Q: What does r²SCAN give for an O atom (neighbours Zn at 1.90 Å (which has 5 O), Zn at 2.00 Å (4 O), In at 2.13 Å (5 O); 2.42 Å from the defect) at an O vacancy with one H 2.4 Å away (charge -1; as H on metal; the missing O was bonded to 2 Ga and 1 Zn; the metals nearest to the vacant site are Zn at 1.4 Å, Ga at 1.4 Å, Ga at 2.0 Å, Zn at 3.4 Å and Zn at 3.7 Å) in InGaZnO4 (amorphous, quench rate = 3 K/ps) (remark: such values missed their lab check; a learned potential made the glass; it may ionize in a larger cell; metals trap two of the electrons, and in HSE06 such forms are almost never as stable as charge +1)?
A: The quadrupole coupling C_Q of ¹⁷O is -2.47 MHz and the field-gradient asymmetry η is 0.14.

Q: What does HSE06 on r2SCAN geometries give for an O atom (bonded to 1 Ga and 3 Zn; to 2 Ga and 1 Zn without the defect; 2.58 Å from the defect) at interstitial H (charge -1; as H on metal; nearest metals Ga at 1.6 Å, Ga at 2.4 Å, Zn at 3.0 Å, Zn at 3.2 Å and Zn at 3.3 Å) in amorphous ternary oxide containing gallium and zinc in a mole ratio of 1 to 2 (remark: such values missed their lab check; a learned potential made the glass; usually not the lowest form at this charge; includes a lasting rearrangement of the glass)?
A: The quadrupole coupling C_Q of ¹⁷O is 3.36 MHz.

Q: What does LAK on r2SCAN geometries give for an O atom (bonded to 2 In and 1 Ga; 2.53 Å from the defect) at an O vacancy (charge 0; the missing O was bonded to 4 In; nearest metals In at 1.8 Å, In at 1.9 Å, In at 2.4 Å, In at 2.5 Å and Ga at 3.5 Å) in amorphous ternary oxide containing indium and gallium in a mole ratio of 2 to 1 (remark: such values missed their lab check; a learned potential made the glass)?
A: The quadrupole coupling C_Q of ¹⁷O is 3.45 MHz.

Q: What does r²SCAN give for an O atom (neighbours Zn at 1.93 Å (which has 4 O), Zn at 1.97 Å (4 O), Zn at 1.97 Å (4 O), In at 2.20 Å (5 O); 2.74 Å from the defect) at an O vacancy (charge 0; the missing O was bonded to 2 In and 2 Zn; nearest metals Zn at 1.7 Å, In at 2.1 Å, In at 2.1 Å, Zn at 2.7 Å and Zn at 3.3 Å) in amorphous ternary oxide containing indium and zinc in a mole ratio of 1 to 2 (remark: such values missed their lab check; a learned potential made the glass; it may ionize in a larger cell; the sign means little, as η is near 1)?
A: The quadrupole coupling C_Q of ¹⁷O is -2.11 MHz and the field-gradient asymmetry η is 0.91.

Task: estimate the r²SCAN result for an O atom (neighbours Ga at 1.89 Å (which has 4 O), Ga at 1.92 Å (4 O), Zn at 2.10 Å (4 O); 1.84 Å from the defect) at an O vacancy holding one H (charge +1; as H on metal; the missing O was bonded to 2 Ga and 1 Zn; nearest metals Ga at 1.7 Å, Zn at 2.2 Å, Ga at 2.2 Å, Zn at 2.8 Å and Ga at 3.2 Å) in amorphous mixed oxide of indium, gallium and zinc in the atomic proportions 2:3:1 (remark: such values missed their lab check; a learned potential made the glass; includes a lasting rearrangement of the glass).
Answer: quadrupole coupling C_Q of ¹⁷O 3.86 MHz and field-gradient asymmetry η 0.34

Task: estimate the LAK on r2SCAN geometries result for an O atom (bonded to 2 In, 1 Ga and 1 Zn; to 2 In and 2 Ga without the defect; 3.62 Å from the defect) at an O vacancy (charge 0; the missing O was bonded to 1 In, 1 Ga and 1 Zn; nearest metals Ga at 1.7 Å, Zn at 1.7 Å, In at 2.9 Å, Ga at 3.1 Å and Ga at 3.2 Å) in amorphous mixed oxide of indium, gallium and zinc in the atomic proportions 1:2:1 (remark: such values missed their lab check; a learned potential made the glass; includes a lasting rearrangement of the glass).
Answer: quadrupole coupling C_Q of ¹⁷O -2.35 MHz

Task: estimate the LAK on r2SCAN geometries result for an O atom (bonded to 4 Zn at 1.93 to 2.06 Å) in amorphous In-Ga-Zn oxide (In:Ga:Zn = 1:3:6) (defect-free, quenched sample 8) (remark: such values missed their lab check; a learned potential made the glass).
Answer: quadrupole coupling C_Q of ¹⁷O 1.82 MHz

Task: estimate the r²SCAN result for an O atom (bonded to 1 Ga and 3 Zn; 3.44 Å from the defect) at an O vacancy holding two H (charge +2; as one H on metal and a hydroxyl; the missing O was bonded to 2 Ga and 1 Zn; nearest metals Zn at 1.7 Å, Ga at 1.8 Å, Ga at 3.1 Å, Ga at 3.3 Å and Ga at 3.3 Å) in amorphous Ga-Zn oxide (Ga:Zn = 2:1) (remark: such values missed their lab check; a learned potential made the glass; includes a lasting rearrangement of the glass; the sign means little, as η is near 1).
Answer: quadrupole coupling C_Q of ¹⁷O 1.73 MHz and field-gradient asymmetry η 0.96

Task: estimate the r2SCAN with semicore states result for an O atom (bonded to 1 In and 3 Zn at 1.94 to 2.16 Å) in amorphous mixed oxide of indium, gallium and zinc in the atomic proportions 2:1:3 (defect-free, melt-quenched sample 3) (remark: such values missed their lab check; a learned potential made the glass; the sign means little, as η is near 1).
Answer: quadrupole coupling C_Q of ¹⁷O -1.82 MHz

Task: estimate the LAK on r2SCAN geometries result for an O atom (of a hydroxyl; neighbours In at 2.25 Å (which has 3 O), In at 2.27 Å (6 O), In at 2.34 Å (6 O); H at 0.986 Å; 0.99 Å from the defect) at interstitial H (charge -1; as a hydroxyl; nearest metals In at 2.3 Å, Zn at 2.5 Å, In at 2.5 Å, In at 2.7 Å and Zn at 3.0 Å) in amorphous mixed oxide of indium, gallium and zinc in the atomic proportions 5:1:3 (remark: such values missed their lab check; a learned potential made the glass; metals trap two of the electrons, and in HSE06 such forms are almost never as stable as charge +1; includes a lasting rearrangement of the glass).
Answer: quadrupole coupling C_Q of ¹⁷O -4.47 MHz and field-gradient asymmetry η 0.10

Task: estimate the HSE06 on r2SCAN geometries result for an O atom (bonded to 2 In and 1 Zn; 3.46 Å from the defect) at an O vacancy holding two H (charge +2; as one H on metal and a hydroxyl; the missing O was bonded to 3 In and 1 Zn; nearest metals Zn at 1.7 Å, In at 2.0 Å, In at 2.6 Å, In at 3.0 Å and In at 3.6 Å) in amorphous In-Zn oxide (In:Zn = 1:3) (remark: such values missed their lab check; a learned potential made the glass).
Answer: quadrupole coupling C_Q of ¹⁷O 4.91 MHz

Q: What does r2SCAN with semicore states give for an O atom (bonded to 3 Ga at 1.85 to 1.95 Å) (the 4th highest in coupling of 4 such) in amorphous Ga2O3 (defect-free, quenched sample 7) (remark: such values missed their lab check; a learned potential made the glass)?
A: The quadrupole coupling C_Q of ¹⁷O is 5.29 MHz.

Task: estimate the HSE06 on r2SCAN geometries result for an O atom (bonded to 2 In, 1 Ga and 1 Zn; to 1 In, 1 Ga and 1 Zn without the defect; 2.73 Å from the defect) at an O vacancy (charge +2; the missing O was bonded to 1 In and 2 Ga; nearest metals Ga at 1.7 Å, In at 2.4 Å, Ga at 2.9 Å, Ga at 3.0 Å and In at 3.4 Å) in amorphous mixed oxide of indium, gallium and zinc in the atomic proportions 3:2:1 (remark: such values missed their lab check; a learned potential made the glass; includes a lasting rearrangement of the glass; the sign means little, as η is near 1).
Answer: quadrupole coupling C_Q of ¹⁷O 4.89 MHz

Task: estimate the r²SCAN result for an O atom (bonded to 4 Zn; 3.36 Å from the defect) at an O vacancy (charge +2; the missing O was bonded to 2 In and 2 Zn; nearest metals Zn at 2.4 Å, In at 2.5 Å, Zn at 2.7 Å, In at 2.8 Å and Zn at 2.9 Å) in amorphous ternary oxide containing indium and zinc in a mole ratio of 1 to 1 (remark: such values missed their lab check; a learned potential made the glass).
Answer: quadrupole coupling C_Q of ¹⁷O 2.66 MHz and field-gradient asymmetry η 0.39

Task: estimate the r2SCAN with semicore states result for an O atom (bonded to 1 Ga and 3 Zn at 1.88 to 2.22 Å) in amorphous ternary oxide containing gallium and zinc in a mole ratio of 1 to 1 (defect-free, melt-quenched sample 5) (remark: such values missed their lab check; a learned potential made the glass; the sign means little, as η is near 1).
Answer: quadrupole coupling C_Q of ¹⁷O -3.51 MHz

Q: What does LAK on r2SCAN geometries give for an O atom (bonded to 3 Ga; 2.88 Å from the defect) at an O vacancy holding one H (charge -1; as H on metal; the missing O was bonded to 3 Ga; nearest metals Ga at 1.4 Å, Ga at 1.9 Å, Ga at 2.0 Å, Ga at 3.2 Å and Ga at 3.5 Å) in amorphous ternary oxide containing indium and gallium in a mole ratio of 1 to 5 (remark: such values missed their lab check; a learned potential made the glass; metals trap two of the electrons, and in HSE06 such forms are almost never as stable as charge +1)?
A: The quadrupole coupling C_Q of ¹⁷O is 5.45 MHz.